At the LAK ΔSCF on r²SCAN geometries level, an O atom (of a hydroxyl; neighbours Zn at 1.94 Å (which has 5 O), In at 2.13 Å (4 O); H at 0.977 Å; 0.98 Å from the defect) at interstitial H (charge -1; as a hydroxyl; nearest metals Zn at 2.3 Å, Zn at 2.4 Å, Ga at 2.6 Å, In at 2.6 Å and In at 3.0 Å) in In-Ga-Zn oxide (amorphous, 1:3:2 metal atomic ratio) (remark: a learned potential made the glass; metals trap two of the electrons, and in HSE06 such forms are almost never as stable as charge +1; without the cell's charged background, about 0.2 eV higher per unit of positive charge) shows a core-level O 1s binding-energy shift (relative to its element's mean in the defect-free film) of 0.36 eV. At the RPBE ΔSCF on r²SCAN+rVV10 geometries level, an O atom (bonded to C, and to 3 Co of the surface) of intact adsorbed butanal on clean Co(0001) surface (1.19 nm⁻² coverage) (remark: not checked against measurements) shows a core-level O 1s binding-energy shift (relative to O bonded to C in gaseous butanal, after adding the adsorbate-free surface's work function) of -1.95 eV. At the r²SCAN ΔSCF on HSE06 geometries level, an O atom (bonded to 3 Hf at 2.06 to 2.14 Å; 1.9 Å from the defect's centre; 6.9 Å into the amorphous HfO2 from the interface) at an O vacancy (charge +2; 6.6 Å into the amorphous HfO2 from the interface) in a stack of HfO2/Si(001) stack (remark: atoms' shifts narrowly missed their lab check; one small model of the interface; not converged with the cell's size) shows a core-level O 1s binding-energy shift (relative to the same atom without the defect) of 0.77 eV. According to r²SCAN ΔSCF, an O atom (neighbours In at 2.09 Å (which has 5 O), In at 2.12 Å (6 O), In at 2.20 Å (5 O), In at 2.39 Å (5 O); 2.7 Å from the defect) at interstitial H (charge -1; as H on metal; nearest metals In at 1.8 Å, In at 2.3 Å, In at 2.4 Å, In at 3.6 Å and In at 3.7 Å) in amorphous indium zinc oxide with an atomic In:Zn ratio of 5:1 (remark: not checked against measurements; a learned potential made the glass; usually not the lowest form at this charge; includes a lasting rearrangement of the glass; without the cell's charged background, about 0.2 eV higher per unit of positive charge) has a core-level O 1s binding-energy shift (relative to its element's mean in the defect-free film) of 0.39 eV. According to HSE06 ΔSCF, an O atom (bonded to 3 Al at 1.77 to 1.86 Å; 2.4 Å from the defect's centre; 2.9 Å into the amorphous Al2O3 from the interface) at an O vacancy (charge -2; 5.2 Å into the amorphous Al2O3 from the interface) in a stack of a-Al2O3-coated a-SiO2 (remark: atoms' shifts narrowly missed their lab check; one small model of the interface) has a core-level O 1s binding-energy shift (relative to the mean line inside the amorphous Al2O3 without the defect) of -0.26 eV. According to HSE06 ΔSCF on r²SCAN geometries, the O atom (of those within 4 Å) whose 1s level changes most at interstitial H (charge -1) in amorphous In-Zn oxide (In:Zn = 2:1) (remark: not checked against measurements; a learned potential made the glass; without the cell's charged background, about 0.2 eV higher per unit of positive charge; some sites may ionize in a larger cell; some sites aren't minima in HSE06; some sites include a lasting rearrangement of the glass; most sites probably have a lower form) has a core-level O 1s binding-energy shift (relative to its element's mean in the defect-free film, mean over the 10 sites where it's bonded to 3 In and 1 Zn) of -0.28 eV, a core-level O 1s binding-energy shift (relative to its element's mean in the defect-free film, mean over the 4 sites where it's bonded to 4 In) of -0.11 eV and a core-level O 1s binding-energy shift (relative to its element's mean in the defect-free film, mean over the 3 sites where it's bonded to 1 In and 2 Zn) of -0.42 eV. At the r²SCAN ΔSCF on HSE06 geometries level, an O atom (bonded to 2 Si at 1.61 to 1.62 Å with an angle of 130°; 3.0 Å from the defect's centre; 1.8 Å into the amorphous Si2N2O from the interface) at a Si dangling bond (backed by three Si) with added F (charge 0; 0.3 Å into the Si from the interface) in a stack of Si2N2O/Si(001) stack (remark: atoms' shifts narrowly missed their lab check; one small model of the interface) shows a core-level O 1s binding-energy shift (relative to the same atom without the defect) of -0.11 eV. According to PBEsol ΔSCF on r²SCAN geometries, Hf(Zr)-Ge(Zr) in baddeleyite (ZrO2) (charge 0, atom: O with 1 Ge at 1.86 Å, 1 Zr at 2.08 Å and 1 Hf at 2.17 Å, 1.9 Å from the defect) (remark: such values missed their lab check) has a core-level O 1s binding-energy shift (relative to the same site in the perfect crystal) of 0.30 eV and a core-level O 1s binding-energy shift (relative to the mean over O's sites in the perfect crystal) of 0.07 eV. At the HSE06 ΔSCF on r²SCAN+rVV10 geometries level, an O atom (in H2O; bonded to 2 H, and to In of the surface; donating an H bond to O) of reacted H2O2 (split into O (on P) and H2O (on In)) on bare InP(110) (coverage 0.68 per nm²) (remark: not checked against measurements; other products may be lower) shows a core-level O 1s binding-energy shift (relative to O bonded to H and O in gaseous H2O2) of -3.37 eV. According to r²SCAN ΔSCF on r²SCAN+rVV10 geometries, an O atom (in C5HF6O2; bonded to C, and to 2 Y of the surface) of reacted hexafluoroacetylacetone (enol) (split into C5HF6O2 (on Y) and H (on O)) on (111)-oriented bixbyite Y2O3 with a bare surface (0.52 nm⁻² coverage) (remark: not checked against measurements; other products may be lower; less sure, as electrons probably drifted into a level that the hole pulls down) has a core-level O 1s binding-energy shift (relative to O bonded to C in gaseous Hhfac) of -1.47 eV and a final-state (screening) part of the O 1s shift (relative to O bonded to C in gaseous Hhfac) of -1.48 eV. According to r²SCAN ΔSCF on r²SCAN+rVV10 geometries, an O atom (in C4H10AlO; bonded to C and Al, and to Ti of the surface) of the adsorbed product of the step AlMe2(OiPr) → AlMe(OiPr)* + Me* on bare TiN(100) (coverage 0.86 per nm²) (remark: not checked against measurements; the program warned about the relaxation's electronic state; the product may have lower forms; the hole is probably overscreened in this small cell) has a core-level O 1s binding-energy shift (relative to O bonded to C and Al in gaseous AlMe2(OiPr), after adding the adsorbate-free surface's work function) of -1.57 eV and a final-state (screening) part of the O 1s shift (relative to O bonded to C and Al in gaseous AlMe2(OiPr), after adding the adsorbate-free surface's work function) of -2.01 eV. According to RPBE ΔSCF on r²SCAN+rVV10 geometries, an O atom (bonded to C and Si; one of 3 alike) of intact adsorbed (3-aminopropyl)triethoxysilane on Ru(0001)-(1×1)-H with H in all fcc hollows (0.63 nm⁻² coverage) (remark: not checked against measurements; at best metastable, as a reacted form is lower; the hole is probably overscreened in this small cell) has a core-level O 1s binding-energy shift (relative to O bonded to C and Si in gaseous APTES, after adding the adsorbate-free surface's work function) of 0.39 eV.